DFT results

With r2SCAN, we obtain for S at the Σ3 (112)[1-10] symmetric tilt grain boundary in fcc Ir (most stable site, one solute atom per 0.72 nm²) a nearest Ir neighbor distance of the S solute of 2.30 Å, a Bader charge of the S solute of -0.20 e and a Voronoi cell volume of the S solute of 15.8 Å^3.
Calculations on S at the coincidence interface of Ir(111) with two sheets of graphene (most stable site, one solute atom per 0.83 nm², matched at 13:16 surface cells, rotated by 13.9°, graphene strained by -0.5% and -0.5%) with r²SCAN+rVV10 (remark: an idealized interface, with no sites tried inside the graphene) yield a nearest Ir neighbor distance of the S solute of 2.21 Å, a nearest C neighbor distance of the S solute of 2.77 Å, a Bader charge of the S solute of -0.20 e and a Voronoi cell volume of the S solute of 15.9 Å^3.
With r2SCAN, we obtain for S at the Ir(111)/TiN(111) coincidence interface with N-terminated TiN (lowest-energy site, one solute atom per 1.02 nm², 16:13 surface unit cell match, twist angle 13.9°, TiN strain 0.8% and 0.8%) (remark: an idealized interface, with no sites tried inside the TiN) a nearest Ir neighbor distance of the S solute of 2.18 Å, a nearest N neighbor distance of the S solute of 2.93 Å, a Bader charge of the S solute of -0.22 e and a Voronoi cell volume of the S solute of 17.3 Å^3.